At the SCAN level, ordered Cd$_{0.5}$Hg$_{0.5}$Te [P3m1] (25% unlike-species pairs, P3m1 ordering) (remark: doubtful: it includes the strain energy of another functional's geometry) shows a configurational energy relative to the ordered P3m1 structure containing 38% unlike pairs of -1.003 meV/atom.

At the DFT-PBEsol level, ordered Ga$_{0.375}$Al$_{0.625}$N [P3m1] (25% unlike-species pairs, P3m1 ordering) shows a configurational energy relative to the ordered P3m1 structure containing 38% unlike pairs of -0.768 meV/atom.

At the LDA (VWN) level, HfSSe [P-3m1] (12% unlike-species pairs, P-3m1 ordering) (remark: doubtful: it includes the strain energy of another functional's geometry) shows a configurational energy relative to the ordered P3m1 structure containing 38% unlike pairs of 2.575 meV/atom.

According to HSEsol, ordered Ga$_{0.5}$Al$_{0.5}$P [P3m1] (50% unlike-species pairs, P3m1 ordering) (remark: doubtful: it includes the strain energy of another functional's geometry) has a configurational energy relative to the ordered P3m1 structure containing 38% unlike pairs of 0.695 meV/atom.

According to PET-MAD-S 1.6+D3(BJ) (machine-learned potential), MgZnSe2 [P3m1] (P3m1 order with 12% unlike pairs) has a configurational energy relative to the ordered P3m1 structure containing 38% unlike pairs of -4.582 meV/atom.